Calculated properties

| Compound | Symmetry | System | Functional | Remark | top zone-centre optical mode [cm⁻¹] |
|---|---|---|---|---|---|
| tetragonal Ti2Co4AlIr | P4/mmm, no. 123 | - | MACE-MPA-0 (machine-learned potential) | without LO-TO splitting | 395 |
| hexagonal BaSn5 | P6/mmm, no. 191 | - | rev-vdW-DF2 | without LO-TO splitting | 119 |
| triclinic Sc2W2BC2 | P1, no. 1 | - | SevenNet-0 (machine-learned potential) | without LO-TO splitting | 619 |
| tetragonal GdBi2O4Cl | P4/mmm, no. 123 | -3% biaxial strain parallel to (001) | MACE-MPA-0 (machine-learned potential) | without LO-TO splitting | 544 |
| hexagonal LaGe3 | P6_3/mmc, no. 194 | - | PET-OMat-S (machine-learned potential) | without LO-TO splitting | 191 |
| trigonal Be3Cd3SeTe5 | P3m1, no. 156 | - | MACE-MPA-0 (machine-learned potential) | without LO-TO splitting | 498 |
| SrCuIn3 | I4mm | - | HSEsol | without LO-TO splitting | 188 |
| monoclinic MgCdCl2 | C2/m, no. 12 | - | vdW-DF-C09 | without LO-TO splitting | 391 |